DFT results

compound & space group & method & density of states within about 0.4 eV of the Fermi level [states/eV per atom] \\
\hline
V18Cu2NiP3 & P3 & r2SCAN+rVV10 & 1.050 \\